MoPt₈ [I4/mmm, #139]
functional: DFT (LDA)
remark: doubtful: it includes the strain energy of another functional's geometry
E_f: -0.18 eV/atom

K₂NaBi [P6₃/mmc, #194]
functional: r2SCAN+SOC
remark: doubtful: it includes the strain energy of another functional's geometry
E_f: -0.52 eV/atom

Au₄Ag₃Sn₂ [C2/m, #12]
functional: r2SCAN+D3(BJ)
remark: doubtful: it includes the strain energy of another functional's geometry
E_f: -0.06 eV/atom

Cu₂Ni₃Sn₂ [Cm, #8]
functional: DFT-HSE06
remark: doubtful: it includes the strain energy of another functional's geometry
E_f: 0.07 eV/atom

Sc3Zr2Co2 [C2/m]
functional: DFT-HSE06
remark: doubtful: it includes the strain energy of another functional's geometry
E_f: -0.08 eV/atom

Cr3Si-type Ta₃Pt
functional: PET-OMAD-S (machine-learned potential)
E_f: -0.43 eV/atom

Sn₃AsTe₂ [C2/m, #12]
functional: DFT-r2SCAN
E_f: -0.15 eV/atom

Y₇Pd₂S₂ [Imm2, #44]
functional: DFT-PBEsol
E_f: -1.06 eV/atom

Sr₂FePtSn₆ [Amm2, #38]
functional: DFT-PBEsol
E_f: -0.48 eV/atom

Cs₂PbCl₆ [P3̄m1, #164]
functional: N12
E_f: -1.29 eV/atom

Pt₃TeS₅ [Cm, #8]
functional: PET-OMat-S (machine-learned potential)
remark: doubtful: it includes the strain energy of another functional's geometry
E_f: -0.34 eV/atom

ZrTe₅ [Cmcm, #63]
functional: r2SCAN+rVV10
E_f: -0.57 eV/atom